First-principles data

Compound & Case & Theory & Remark & Result \\
\hline
a-HfO2 with a surface OH coverage of 6.7 per nm² & reaction SiMe2(nOct)(NMe2) → SiMe2(nOct)* + NMe2* (SiMe2(nOct)(NMe2) = (dimethylamino)dimethyl(octyl)silane), 2.39 nm² of surface per supercell & HSE06-D3(BJ)//r2SCAN+rVV10 & r2SCAN+rVV10 missed its lab check on barriers; one patch of a glass that a learned potential made & ETS relative to the separated reactants -0.57 eV \\
α-cristobalite SiO2(101) (Si-H coverage 4.9 nm⁻²) & bis(cyclopentadienyl)ruthenium adsorbed, surface cell area 1.63 nm², p = 10 Pa & transition-state theory on optB88-vdW//r2SCAN+rVV10 & not checked against measurements & log10 of the equilibrium site occupancy (fraction of sites) by the intact molecule at 250 °C, neglecting reactions -7.4 \\
bare ruthenium(0001) & dicobalt hexacarbonyl tert-butylacetylene adsorbed, 1.01 nm² of surface per supercell & r2SCAN+rVV10 & the adsorbed molecule has a nearly broken bond & minimum interatomic distance between Co of the adsorbed molecule and Ru of the substrate surface 2.58 Å \\
W(110), with half a layer of O in threefold hollows (2×1) & reaction Ru(EtCp)2 → C14H17Ru* + H* (by C-H scission, on the surface's metal atoms; Ru(EtCp)2 = bis(ethylcyclopentadienyl)ruthenium) at a full inhibitor layer of aniline (bound by aniline → C6H6N* + ½ H2; 3.5 per nm²), 1.70 nm² cell & rev-vdW-DF2//r2SCAN+rVV10 & not checked against measurements; an unconfirmed saddle; the inhibitors move aside, over an unknown barrier & ETS relative to the separated reactants 2.14 eV; energy barrier with respect to the adsorbed state 2.59 eV; shift of the transition-state energy by the inhibitor, inhibited less uninhibited surface, each at its best site 2.39 eV \\
clean TiN (100) facet & bis(ethylcyclopentadienyl)ruthenium adsorbed on a full inhibitor layer of iodoethane (bound by EtI → C2H5* + I*; 1.7 per nm²), less one molecule per cell,, surface cell area 1.78 nm², p = 10 Pa & transition-state theory on optB88-vdW//r2SCAN+rVV10 & not checked against measurements; with estimated vibrations & log10 of the equilibrium site occupancy (fraction of sites) by the intact molecule at 250 °C, neglecting reactions -0.1 \\
bare copper(111) & reaction Hf(NMe2)4 → C8H23HfN4* + H* (by C-H scission; Hf(NMe2)4 = tetrakis(dimethylamido)hafnium) at a full inhibitor layer of octylphosphonic acid (bound by OctPO3H2 → PC8H18O3* + ½ H2; 5.4 per nm²), surface cell area 1.48 nm², p = 10 Pa & transition-state theory on r2SCAN+rVV10 & not checked against measurements; a structure isn't fully relaxed; a surface atom is drawn up, over an unknown barrier; from a constrained structure, not a true saddle; its electronic state is in doubt; the inhibitors move aside, over an unknown barrier; with estimated vibrations & log₁₀ of the Arrhenius prefactor for the surface reaction starting from the adsorbed state, in s⁻¹, at 250 °C 9.9; log10 of the first-order rate constant for reaction of the adsorbed species, in s⁻¹, at 250 °C -43.5 \\